DFT results

Cs4ZnAsP (space group R3m) / LDA / energy of formation: -0.46 eV per atom
TiNbVBi (space group I4/mmm) / HSE06 / volume: 17.9 Å³ per atom
Nb4Ru3Al (space group P4/mmm) / HISS / density of states within about 0.2 eV of the Fermi level: 0.456 states/eV per atom
ScPtZn (space group Cmcm) / PBEsol / density of states within about 0.2 eV of the Fermi level: 0.493 states/eV per atom / Drude plasma energy (mean over directions): 4.972 eV / resistivity times mean free path, ρλ (mean over directions): 12.53 10⁻¹⁶ Ω m²